Simulation summary

Crystal & Space group & Theory & Remark & Result \\
\hline
LiAcPb$_{2}$Se$_{4}$ & I4/mmm, no. 139 & SevenNet-l3i5 (machine-learned potential) & - & G$_{H}$ 21.13 GPa; VRH Young's modulus 53.69 GPa; c$_{11}$ 99.80 GPa; c$_{12}$ 15.14 GPa; c$_{13}$ 13.22 GPa; c$_{33}$ 72.30 GPa \\
TaNb$_{4}$CN$_{4}$ & P3m1, no. 156 & MACE-MPA-0 (machine-learned potential) & - & G$_{H}$ 139.0 GPa; VRH Young's modulus 369.2 GPa; c$_{11}$ 581.5 GPa; c$_{12}$ 261.4 GPa; c$_{13}$ 217.8 GPa; c$_{33}$ 661.0 GPa \\
CsKOsO$_{4}$ & I-4, no. 82 & MACE-MPA-0 (machine-learned potential) & - & G$_{H}$ 3.33 GPa; VRH Young's modulus 9.41 GPa; c$_{11}$ 33.73 GPa; c$_{12}$ 15.09 GPa; c$_{13}$ 12.42 GPa; c$_{33}$ 22.30 GPa \\
NbZr$_{3}$C$_{4}$ & Pmmm, no. 47 & MACE-MPA-0 (machine-learned potential) & - & G$_{H}$ 187.7 GPa; VRH Young's modulus 463.2 GPa; Poisson's ratio (Hill) 0.234; polycrystalline longitudinal elastic wave velocity v$_{l}$ 8.937 km/s; v$_{t}$ (polycrystal) 5.265 km/s; θ$_{D}$^el 744.3 K \\
CaScGa & P4/nmm, no. 129 & PET-MAD-S 1.6 (machine-learned potential) & - & G$_{H}$ 41.05 GPa; VRH Young's modulus 98.82 GPa; c$_{11}$ 109.6 GPa; c$_{12}$ 18.42 GPa; c$_{13}$ 35.45 GPa; c$_{33}$ 102.7 GPa \\
TaPd$_{2}$Pt & P4/mmm, no. 123 & MACE-MPA-0 (machine-learned potential) & - & G$_{H}$ 76.20 GPa; VRH Young's modulus 203.6 GPa; c$_{11}$ 325.4 GPa; c$_{12}$ 181.7 GPa; c$_{13}$ 154.2 GPa; c$_{33}$ 254.0 GPa \\
Mn$_{3}$Si & P6$_{3}$/mmc, no. 194 & SevenNet-0 (machine-learned potential) & not the ground state & G$_{H}$ 32.70 GPa; VRH Young's modulus 91.15 GPa; c$_{11}$ 169.4 GPa; c$_{12}$ 129.6 GPa; c$_{13}$ 104.9 GPa; c$_{33}$ 291.2 GPa \\
vacancy-ordered double perovskite K$_{2}$RuBr$_{6}$ & - & SevenNet-l3i5 (machine-learned potential) & - & G$_{H}$ 4.26 GPa; VRH Young's modulus 11.39 GPa; c$_{11}$ 15.51 GPa; c$_{12}$ 9.76 GPa; c$_{44}$ 5.54 GPa; Poisson's ratio (Hill) 0.337 \\
Pt$_{2}$CoIn & P4/mmm, no. 123 & PET-OMat-S (machine-learned potential) & - & G$_{H}$ 55.60 GPa; VRH Young's modulus 149.7 GPa; c$_{11}$ 195.9 GPa; c$_{12}$ 138.3 GPa; c$_{13}$ 140.6 GPa; c$_{33}$ 231.6 GPa \\
Zr2NiPb & P21/m & MACE-MPA-0 (machine-learned potential) & doubtful: it relaxed to a cell whose proportions differ from the given one's by over 8% & G$_{H}$ 30.05 GPa; VRH Young's modulus 82.12 GPa; Poisson's ratio (Hill) 0.366; polycrystalline longitudinal elastic wave velocity v$_{l}$ 3.975 km/s; v$_{t}$ (polycrystal) 1.826 km/s; θ$_{D}$^el 223.3 K \\
SrCuIn & C2/m, no. 12 & PET-OMat-S (machine-learned potential) & - & G$_{H}$ 17.67 GPa; VRH Young's modulus 46.02 GPa; Poisson's ratio (Hill) 0.302; polycrystalline longitudinal elastic wave velocity v$_{l}$ 3.344 km/s; v$_{t}$ (polycrystal) 1.781 km/s; θ$_{D}$^el 198.9 K \\
V$_{2}$Zn$_{2}$C & R-3m, no. 166 & PET-OMat-S (machine-learned potential) & - & G$_{H}$ 44.33 GPa; VRH Young's modulus 117.7 GPa; c$_{11}$ 225.9 GPa; c$_{12}$ 82.81 GPa; c$_{13}$ 61.04 GPa; c$_{33}$ 173.1 GPa \\
ScZnGaSi & Pmmm, no. 47 & MACE-MPA-0 (machine-learned potential) & - & G$_{H}$ 50.02 GPa; VRH Young's modulus 126.1 GPa; Poisson's ratio (Hill) 0.260; polycrystalline longitudinal elastic wave velocity v$_{l}$ 5.405 km/s; v$_{t}$ (polycrystal) 3.077 km/s; θ$_{D}$^el 401.1 K \\
Na4SiCN4 & C2/m & PET-MAD-S 1.6 (machine-learned potential) & - & G$_{H}$ 14.24 GPa; VRH Young's modulus 38.29 GPa; Poisson's ratio (Hill) 0.345; polycrystalline longitudinal elastic wave velocity v$_{l}$ 5.290 km/s; v$_{t}$ (polycrystal) 2.574 km/s; θ$_{D}$^el 352.8 K \\
ZnCd$_{3}$Hg$_{2}$Se$_{4}$Te$_{2}$ & Cm, no. 8 & MACE-MPA-0 (machine-learned potential) & - & G$_{H}$ 14.31 GPa; VRH Young's modulus 38.32 GPa; maximum phonon frequency at Γ (simulation cell) 173.1 1/cm; E$_{mix}$ (ref. Cd$_{2}$HgSe$_{2}$Te and Zn$_{2}$HgSe$_{2}$Te, both P3m1) 5.240 meV atom⁻¹; Poisson's ratio (Hill) 0.339; polycrystalline longitudinal elastic wave velocity v$_{l}$ 3.110 km/s \\
CsPbSe3 & P-1 & DFT-PBEsol & - & G$_{H}$ 6.43 GPa; VRH Young's modulus 16.67 GPa; Poisson's ratio (Hill) 0.296; polycrystalline longitudinal elastic wave velocity v$_{l}$ 2.047 km/s; v$_{t}$ (polycrystal) 1.103 km/s \\
Nb$_{2}$Pb & I4/mmm, no. 139 & SevenNet-0 (machine-learned potential) & - & G$_{H}$ 36.11 GPa; VRH Young's modulus 98.98 GPa; c$_{11}$ 164.8 GPa; c$_{12}$ 125.7 GPa; c$_{13}$ 106.3 GPa; c$_{33}$ 149.3 GPa \\
CuAgZnSiSTe3 & P1 & DFT-PBEsol & - & G$_{H}$ 22.07 GPa; VRH Young's modulus 58.87 GPa; maximum phonon frequency at Γ (simulation cell) 418.9 1/cm; E$_{mix}$ (ref. Cu$_{2}$ZnSiSTe$_{3}$ and Ag$_{2}$ZnSiSTe$_{3}$, both Cm) 3.488 meV atom⁻¹; Poisson's ratio (Hill) 0.334; polycrystalline longitudinal elastic wave velocity v$_{l}$ 3.959 km/s \\
half-Heusler YPtSb & - & DFT (r2SCAN) & - & G$_{H}$ 52.77 GPa; VRH Young's modulus 136.1 GPa; c$_{11}$ 177.6 GPa; c$_{12}$ 72.86 GPa; c$_{44}$ 53.05 GPa; maximum phonon frequency at Γ (simulation cell) 204.7 1/cm \\
CaLaIrZn & Amm2, no. 38 & PET-MAD-S 1.6 (machine-learned potential) & - & G$_{H}$ 25.69 GPa; VRH Young's modulus 67.14 GPa; Poisson's ratio (Hill) 0.307; polycrystalline longitudinal elastic wave velocity v$_{l}$ 3.517 km/s; v$_{t}$ (polycrystal) 1.857 km/s; θ$_{D}$^el 213.3 K \\
In$_{4}$P$_{2}$AsSb & R3m, no. 160 & DFT-PBEsol & - & G$_{H}$ 25.41 GPa; VRH Young's modulus 66.17 GPa; c$_{11}$ 93.59 GPa; c$_{12}$ 39.73 GPa; c$_{13}$ 32.46 GPa; c$_{33}$ 105.0 GPa \\
AlBAsSb & R3m, no. 160 & PET-OMAD-S (machine-learned potential) & - & G$_{H}$ 23.25 GPa; VRH Young's modulus 61.75 GPa; c$_{11}$ 73.75 GPa; c$_{12}$ 32.36 GPa; c$_{13}$ 71.43 GPa; c$_{33}$ 150.3 GPa \\
MgAu$_{3}$In$_{2}$ & P-3m1, no. 164 & MACE-MPA-0 (machine-learned potential) & - & G$_{H}$ 8.80 GPa; VRH Young's modulus 25.23 GPa; c$_{11}$ 101.2 GPa; c$_{12}$ 65.60 GPa; c$_{13}$ 59.91 GPa; c$_{33}$ 56.54 GPa \\
Sn5C3 & I-42m & DFT-PBEsol & - & G$_{H}$ 51.38 GPa; VRH Young's modulus 130.3 GPa; c$_{11}$ 148.3 GPa; c$_{12}$ 66.14 GPa; c$_{13}$ 70.85 GPa; c$_{33}$ 129.8 GPa \\
Cd4SSeTe2 & P3m1 & Stillinger-Weber (force field) & - & G$_{H}$ 25.12 GPa; VRH Young's modulus 64.20 GPa; c$_{11}$ 81.21 GPa; c$_{12}$ 31.86 GPa; c$_{13}$ 29.36 GPa; c$_{33}$ 90.28 GPa \\
Ta4Ni3 & P6/mmm & PET-OMat-S (machine-learned potential) & - & G$_{H}$ 91.73 GPa; VRH Young's modulus 238.5 GPa; c$_{11}$ 337.5 GPa; c$_{12}$ 148.2 GPa; c$_{13}$ 112.2 GPa; c$_{33}$ 366.4 GPa \\
NbMoSi$_{4}$C$_{6}$ & Pmm2, no. 25 & MACE-MPA-0 (machine-learned potential) & doubtful: the cell is unstable against strain in DFT & G$_{H}$ 83.84 GPa; VRH Young's modulus 219.8 GPa; Poisson's ratio (Hill) 0.311; polycrystalline longitudinal elastic wave velocity v$_{l}$ 8.199 km/s; v$_{t}$ (polycrystal) 4.293 km/s; θ$_{D}$^el 636.1 K \\
BaTiAs2O8 & P-3 & DFT-PBEsol & - & G$_{H}$ 30.16 GPa; VRH Young's modulus 72.92 GPa; c$_{11}$ 84.66 GPa; c$_{12}$ 8.25 GPa; c$_{13}$ 30.91 GPa \\
YGaAl$_{2}$N$_{4}$ & Cm, no. 8 & PET-OMAD-S (machine-learned potential) & - & G$_{H}$ 53.41 GPa; VRH Young's modulus 143.8 GPa; Poisson's ratio (Hill) 0.346; polycrystalline longitudinal elastic wave velocity v$_{l}$ 7.122 km/s; v$_{t}$ (polycrystal) 3.452 km/s; θ$_{D}$^el 498.4 K \\
KGeO6I & P312 & PBEsol+D3(BJ) & - & G$_{H}$ 33.90 GPa; VRH Young's modulus 86.53 GPa; c$_{11}$ 196.1 GPa; c$_{12}$ 87.27 GPa; c$_{13}$ 23.75 GPa \\
In2NiRh & Fm-3m, no. 225 & PET-OMat-S (machine-learned potential) & - & G$_{H}$ 18.96 GPa; VRH Young's modulus 54.22 GPa; c$_{11}$ 129.6 GPa; c$_{12}$ 127.1 GPa; c$_{44}$ 57.44 GPa; Poisson's ratio (Hill) 0.429 \\
Al$_{4}$SnAs$_{2}$Se & I-42m, no. 121 & PET-MAD-S 1.6 (machine-learned potential) & - & G$_{H}$ 33.93 GPa; VRH Young's modulus 85.62 GPa; c$_{11}$ 88.92 GPa; c$_{12}$ 45.74 GPa; c$_{13}$ 44.15 GPa; c$_{33}$ 92.72 GPa \\